Calculated properties

Sc-Ir-Ga compound Sc₄IrGa₃ (P4/mmm); r2SCAN meta-GGA; density of states at the Fermi level with spin-orbit coupling: 0.44 per eV per atom
TaMoB3 (Cmcm); r2SCAN meta-GGA; density of states at the Fermi level with spin-orbit coupling: 0.29 per eV per atom
Sr-Zn-Sn compound SrZn₂Sn₂ (C2/m); r2SCAN meta-GGA; density of states at the Fermi level with spin-orbit coupling: 0.08 per eV per atom
magnesium palladium telluride (MgPd₅Te) (P4/mmm); r2SCAN meta-GGA; density of states at the Fermi level with spin-orbit coupling: 0.31 per eV per atom
LiLaSb2 (P4/nmm); r2SCAN+rVV10; density of states at the Fermi level with spin-orbit coupling: 0.20 per eV per atom
Ta3Nb4Co6 (R-3m); r2SCAN meta-GGA; density of states at the Fermi level with spin-orbit coupling: 0.93 per eV per atom; atomisation energy per atom including spin-orbit effects: 5.95 eV/atom
Ta-Ni-Rh compound Ta₂NiRh₂ (Cmc2₁); r2SCAN meta-GGA; density of states at the Fermi level with spin-orbit coupling: 0.44 per eV per atom; atomisation energy per atom including spin-orbit effects: 6.46 eV/atom
palladium aluminum antimonide (Pd₈Al₂Sb) (Imm2); r2SCAN meta-GGA; density of states at the Fermi level with spin-orbit coupling: 0.42 per eV per atom
Ta3Pd7Au2 (I4/mmm); r2SCAN meta-GGA; density of states at the Fermi level with spin-orbit coupling: 0.42 per eV per atom
Y-Cu-Sn compound YCuSn (P6₃/mmc); r2SCAN meta-GGA; density of states at the Fermi level with spin-orbit coupling: 0.28 per eV per atom
La4Pt3Ag (Pmm2); r2SCAN meta-GGA; density of states at the Fermi level with spin-orbit coupling: 0.77 per eV per atom
CaRh2GaSn (P4/nmm); r2SCAN meta-GGA; density of states at the Fermi level with spin-orbit coupling: 0.47 per eV per atom
Hf-Ga-Al compound Hf₄Ga₃Al (Pmm2); r2SCAN meta-GGA; density of states at the Fermi level with spin-orbit coupling: 0.49 per eV per atom
calcium bismuth oxide (Ca₅Bi₃O) (I4/mcm); r2SCAN+rVV10; density of states at the Fermi level with spin-orbit coupling: 0.29 per eV per atom
MgSr₂SbO₆ (R3̄); r2SCAN meta-GGA; density of states at the Fermi level with spin-orbit coupling: 0.43 per eV per atom
Cr-Rh-Pt compound CrRh₅Pt₂ (I4/mmm); r2SCAN meta-GGA; density of states at the Fermi level with spin-orbit coupling: 0.98 per eV per atom; atomisation energy per atom including spin-orbit effects: 5.13 eV/atom
Hf-Co-Rh compound Hf₃Co₂Rh (Cmmm); r2SCAN meta-GGA; density of states at the Fermi level with spin-orbit coupling: 0.48 per eV per atom; atomisation energy per atom including spin-orbit effects: 6.01 eV/atom
Ac3SnN (Pm-3m); r2SCAN+rVV10; density of states at the Fermi level with spin-orbit coupling: 0.58 per eV per atom
lithium yttrium platinum germanide (LiYPt₂Ge₂) (P3̄m1); r2SCAN meta-GGA; density of states at the Fermi level with spin-orbit coupling: 0.46 per eV per atom
hafnium cobalt antimonide (Hf₂CoSb) (P2₁/m); r2SCAN meta-GGA; density of states at the Fermi level with spin-orbit coupling: 0.50 per eV per atom
BaY5Bi6 (C2/m); r2SCAN+rVV10; density of states at the Fermi level with spin-orbit coupling: 0.25 per eV per atom
calcium bismuth niobium oxide (CaBi₂NbO₈) (Cmmm); r2SCAN meta-GGA; density of states at the Fermi level with spin-orbit coupling: 0.15 per eV per atom
U2PH2S (P-3m1); r2SCAN meta-GGA; density of states at the Fermi level with spin-orbit coupling: 0.28 per eV per atom
bismuth scandium telluride (BiSc₃Te₂) (I4/mmm); r2SCAN+rVV10; density of states at the Fermi level with spin-orbit coupling: 0.62 per eV per atom